Calculated properties

| compound | symmetry | case | functional | remark | result | observed |
|---|---|---|---|---|---|---|
| triclinic ZrSn3Se3S5 | P1 | - | PBE+D3(BJ) | - | ΔE_mix vs. P-3m1 ZrSn3Se8 and P-3m1 ZrSn3S8 7.835 meV atom⁻¹ | - |
| rhombohedral NiCu2Al(11-20) surface | R-3m | t_film = 5.2 Å | DFT (PBEsol) | - | near-Fermi-level density of states (DOS, window half-width ≈ 0.2 eV) 0.753 states/eV per atom | - |
| trigonal SrMg2N2(11-20) surface | P-3m1 | t_film = 5.5 Å | hybrid DFT (HSE06) | - | theoretical lowest direct band-gap energy E_dir 0.962 eV | - |
| rhombohedral InGa2Al2As5 | R3m | - | PET-MAD-S 1.6+D3(BJ) (machine-learned potential) | - | c44 31.93 GPa; Poisson's ratio (Voigt–Reuss–Hill average) 0.265; calculated Vickers hardness (empirical relation) 5.512 GPa; longitudinal wave speed c_L in a polycrystal 4.871 km/s; S-wave velocity of the polycrystalline material 2.755 km/s; Debye temperature from elastic wave velocities 318.1 K | - |
| CSi2 | P3m1 | (11-20) surface, 9.6 Å film | DFT (PBEsol) | - | near-Fermi-level density of states (DOS, window half-width ≈ 0.2 eV) 0.227 states/eV per atom | - |
| tetragonal Ag3In2Sn | P4/mmm | Pb_In center, 1 in every 8 substituted | DFT (r2SCAN) | - | a-axis lattice constant 3.121 angstrom; unit-cell edge length c 13.06 angstrom; ⟨d⟩ from the doped site to its 12 NNs 3.146 angstrom; lattice volume change on a per-atom basis 1.576 % | - |
| rhombohedral In2CS | R3m | Va_In^{×} center (4-fold site), vs. pure elements, 28 atoms/cell | DFT (PBEsol) | - | formation energy 2.4 eV | - |
| TiCoSi | P31m | - | DFT (PBEsol) | - | a-axis lattice constant 5.955 angstrom; unit-cell edge length c 3.682 angstrom | - |
| orthorhombic WMoTe4 | Pmma | atomically thin sheet, layer count 1 | rev-vdW-DF2 | - | IP 5.0 eV | - |
| 2H-VS2 | - | atomically thin sheet, thickness of 3 layers | PBE+D3(BJ) | - | near-Fermi-level density of states (DOS, window half-width ≈ 0.2 eV) 0.365 states/eV per atom; spin polarization ratio near the Fermi energy -27.19 %; largest local magnetic moment (spin contribution) 0.790 μB | - |
| Mg3CdF8 | Pmmm | neutral Mg vacancy (site 3 of 3), 36-atom cell, from the pure elements | SevenNet-l3i5 (machine-learned potential) | - | formation energy 11.8 eV | - |
| Ga4Al4P3As5 | Pm | Cd substituting for Ga (site 4 of 4), 1 in 8 | WC | doubtful: it includes the strain energy of another functional's geometry | substitution energy 1.2 eV | - |
| MoSeTe | - | neutral Te-on-Se antisite (site 1 of 2) in a sheet, 36-atom cell | DFT (PBEsol) | doubtful | IP 4.8 eV | - |
| rhombohedral Sc2F3Br3 | R3 | atomically thin sheet, layer count 1 | PBE+D3(BJ) | doubtful | IP 6.2 eV | - |
| chalcopyrite AgAlTe2 | - | - | PBE0@PBE | - | theoretical E_g 2.5 eV | band gap = 2.27 eV (chalcopyrite, direct) |
| cubic SnSi3Ge4 | P-43m | - | AM05 | - | ΔE_mix vs. F-43m SiGe and F-43m SnGe 37.15 meV atom⁻¹ | - |
| orthorhombic IrPtGe2 | Pmc2_1 | - | DFT (LDA) | - | near-Fermi-level density of states (DOS, window half-width ≈ 0.2 eV) 0.168 states/eV per atom | - |
| rhombohedral Cd5ZnSe6 | R3 | Va_Se^{×} center (site 1 of 4), periodic cell with 24 atoms | DFT (PBE) | - | average outward movement of the atoms coordinating the defect site -0.274 angstrom; maximum atomic displacement in the host lattice 0.725 angstrom | - |
| monoclinic CoNi3Si4 | Pm | Al_Si center (site 3 of 4), 1 in every 16 substituted | DFT (r2SCAN) | - | substitution energy 0.1 eV | - |
| tetragonal PdPb2(101) surface | I4/mcm | t_film = 4.4 Å | DFT (r2SCAN) | - | near-Fermi-level density of states (DOS, window half-width ≈ 0.2 eV) 0.434 states/eV per atom | - |
| triclinic Ga8Se7S | P1 | Va_Se^{×} center (site 6 of 7), vs. pure elements, 32 atoms/cell | PBE+D3(BJ) | - | formation energy 2.9 eV | - |
| β-Co | - | C_i^{×} center, periodic cell with 27 atoms | DFT (PBEsol) | doubtful | net μ_spin per cell 39.79 μB | - |
| NaCl-type HfC | - | - | PW91 | - | near-Fermi-level density of states (DOS, window half-width ≈ 0.4 eV) 0.142 states/eV per atom | - |
| hexagonal TlSe(10-10) surface | P6_3/mmc | t_film = 17.9 Å | MACE-MPA-0 (machine-learned potential) | - | surface formation energy 0.1 J/m2 | - |
| B1 ScP | - | Sc_i^{×} center, in the phosphorus-rich limit, using a cell of 32 atoms | SevenNet-l3i5 (machine-learned potential) | - | formation energy 6.1 eV | - |
| monoclinic TiTaGe2Si2(100) surface | C2 | t_film = 4.3 Å | DFT (PBE) | - | workfunction 4.2 eV | - |
| rock-salt TaC | Fm-3m | - | DFT (PBEsol) | - | a-axis lattice constant 4.443 angstrom | a = 4.455 Å (face-centred cubic) |
| L10 FeNi | P4/mmm | (110) surface, 3.5 Å film | DFT (PBE) | doubtful: it includes the strain energy of another functional's geometry | surface formation energy 2.3 J/m2 | - |
| SiC | P63/mmc | (11-20) surface, 5.7 Å film | DFT (PBE) | - | workfunction 6.2 eV | SiC (phase not stated): work function = 3.5 eV (effective Richardson value, thermionic emission) |
| monoclinic Zr2NiZnAl2(010) surface | C2/m | t_film = 3.8 Å | DFT (PBEsol) | - | workfunction 4.1 eV | - |
| α-GeTe(11-20) surface | R3m | t_film = 8.3 Å | HSE06@PBE | - | theoretical lowest direct band-gap energy E_dir 1.058 eV | - |
| monoclinic SnPtS4 | C2/m | atomically thin sheet, thickness of 2 layers | rev-vdW-DF2 | - | E_vac − E_CBM 5.2 eV | - |